{"compound": "Mg₂PtSn(0001)", "space_group": "P6₃/mmc", "system": "film thickness 8.4 Å", "method": "HSE06", "remark": "doubtful", "DOS near EF (about ±0.2 eV) [states/eV per atom]": 0.299}
{"compound": "Nb₃VGa₂C₂(112̄0)", "space_group": "P3m1", "system": "film thickness 6.1 Å", "method": "r2SCAN", "mean nearest-neighbor separation [Å]": 2.197, "z_max − z_min of the slab's atomic positions [Å]": 4.679, "minimum interatomic distance [Å]": 1.927}
{"compound": "CaGa₄", "space_group": "Fmmm", "method": "HISS", "DOS near EF (about ±0.4 eV) [states/eV per atom]": 0.168}
{"compound": "ferroelectric LiTaO₃", "space_group": "R3c", "system": "Al atom occupying a Li lattice site, 1 in every 8 substituted", "method": "r2SCAN+D3(BJ)", "remark": "doubtful: the moment doesn't fit the electron count, so bands are partly filled on this k-mesh", "M_tot per cell [Bohr magnetons]": 0.740, "highest spin magnetic moment among all atomic sites [Bohr magnetons]": 0.084}
{"compound": "Y3C2", "space_group": "R-3m", "system": "(11-20) surface, 7.2 Å film", "method": "r2SCAN", "DOS near EF (about ±0.2 eV) [states/eV per atom]": 0.339}
{"compound": "Ta₂Nb₃Pt", "space_group": "Cmmm", "method": "r2SCAN", "average distance from Ta to its 8 nearest neighbors [Å]": 2.830}
{"compound": "SrSiV₂O₈(101̄0)", "space_group": "P3̄", "system": "film thickness 13.8 Å", "method": "HSE06", "computed electronic band gap [eV]": 4.6}
{"compound": "CaLaInGa(110)", "space_group": "F4̄3m", "system": "film thickness 8.0 Å", "method": "HSE06", "computed electronic band gap [eV]": 0.0}
{"compound": "Mg2SiO4", "space_group": "Cmc21", "system": "Sn substituting for Si, 1 in 6", "method": "PBEsol", "substitution energy [eV]": 3.7}
{"compound": "In₃GaNAs₃(010)", "space_group": "Cm", "system": "film thickness 8.1 Å", "method": "HSE12s", "computed electronic band gap [eV]": 1.4}
{"compound": "PuPb2", "space_group": "I41/amd", "system": "neutral Pb interstitial, 24-atom cell", "method": "r2SCAN", "DOS near EF (about ±0.4 eV) [states/eV per atom]": 1.159, "spin polarization near EF [%]": 56.02, "M_tot per cell [Bohr magnetons]": 43.7, "highest spin magnetic moment among all atomic sites [Bohr magnetons]": 5.334}
{"compound": "Ta₄N₅", "space_group": "I4/m", "system": "Y atom occupying a Ta lattice site, 1 in every 16 substituted", "method": "HSE06", "DOS near EF (about ±0.4 eV) [states/eV per atom]": 0.125}